DFT results

When amorphous Al60Si40 oxynitride with 50% N is calculated with r²SCAN+rVV10 (remark: a learned potential made the glass), the glass-limit thermal conductivity at 300 K from Cahill's formula is 1.5 W/(m K), the high-temperature limit of the Cahill-Pohl minimum thermal conductivity is 2.1 W/(m K), the compressional wave velocity is 8.72 km s⁻¹ and the shear wave velocity is 4.93 km s⁻¹.